{"compound": "Ba2Au", "space_group": "P-3m1", "system": "+4.5% shear strain between [11-20] and [0001]", "method": "optB86b-vdW", "density of states N(E) averaged over approximately EF ± 0.2 eV [states/eV per atom]": 0.837, "average vF [10⁵ m/s]": 4.188, "E_strain [meV per atom]": 1.517, "shear stress [GPa]": 0.231}